Simulation summary

According to rVV10, a two-dimensional crystal of trigonal SnZnSSe [P3m1] (number of layers: 3) (remark: doubtful) has an E_vac − E_CBM of 4.28 eV.